Computed values

Ti5Si3B (space group P63/mcm) by r²SCAN → bulk modulus B0 160 GPa
HfMnGe (space group I4/mmm, tetragonal) by r²SCAN → electron occupation of the 4p subshell per germanium atom 3.3, Ge 4p-band center vs. EF (occupied states) -3.51 eV
SiO2 (space group P2_12_12_1, orthorhombic) by r²SCAN → dNN(Si–O) 1.60 Å
RbAlSi (space group P4/nmm, tetragonal) by r²SCAN → intensity reflection coefficient at 450 nm 48 %, intensity reflection coefficient at 550 nm 38 %, intensity reflection coefficient at 633 nm 37 %, intensity reflection coefficient at 650 nm 37 %
Rb5HCl4 (space group Immm, orthorhombic) by r2SCAN+rVV10 shifted to the HSE06 gap → direct optical absorption onset E_onset at 1 μm⁻¹ 4.92 eV, theoretical onset–gap separation (E_onset − E_gap) 0.48 eV, direct optical absorption onset E_onset at 10 μm⁻¹ 5.11 eV, absorption coefficient at 589 nm from direct transitions 0.00 per μm, theoretical maximum power conversion efficiency of a 0.5 μm thick solar cell from direct absorption 0.0 %
CsRbIn2Pb2 (space group P4mm, tetragonal) by HSE06 → theoretical electronic band gap 0.00 eV
SrH2 (space group P6_3/mmc, hexagonal) by r²SCAN → energy offset between the first and second valence bands 1.21 eV
NaEu(C2O4)(SO3)·3H2O (space group P-1) by r2SCAN+rVV10 → electron band mass 18.00 m_0
TaNi2Te3 (space group P2_1/m, monoclinic) by r2SCAN+rVV10 → intensity reflection coefficient at 450 nm 44 %, intensity reflection coefficient at 550 nm 41 %, intensity reflection coefficient at 633 nm 43 %, intensity reflection coefficient at 650 nm 43 %
Pd5ZnS (space group P4/mmm, tetragonal) by r²SCAN → Zn-site Vzz -0.37 ×10²¹ V/m², ηQ(Zn) 0.00, Zn quadrupolar coupling magnitude 1.08 MHz, highest Zn NQR frequency 0.325 MHz, S-site Vzz -0.54 ×10²¹ V/m², ηQ(S) 0.00
Ca4SbAsI2 (space group P2/m) by r2SCAN+SOC → SOC-induced valence-band spin splitting 0.00 meV, valence-band spin-splitting constant 0.00 eV Å, spin splitting of the conduction band 0.00 meV, spin-splitting coefficient αCB 0.00 eV Å
MnPt6Al5 (space group C2/m, monoclinic) by r²SCAN → C44 77.4 GPa, C55 70.7 GPa, C66 86.9 GPa, C15 -27.4 GPa, C25 34.9 GPa, C35 -27.4 GPa